According to HSE06 ΔSCF on r2SCAN geometries, the metal atom (of those within 4 Å) whose 1s level changes most at an O vacancy (charge +2) in amorphous InGaZnO4 (cooled at 3 K/ps) (remark: not checked against measurements; a learned potential made the glass; some sites include a lasting rearrangement of the glass) has a 1σ width of the In 3d core-level shift (CLS) distribution for the 15 sites where that species is In of 0.28 eV and a 1σ width of the Zn 2p core-level shift (CLS) distribution for the 12 sites where that species is Zn of 0.32 eV.